{"formula": "orthorhombic copper aluminum telluride CuAl₃Te₅", "sg": "C222₁, orthorhombic", "xc": "r2SCAN+rVV10", "volume [Å³/atom]": 29.4}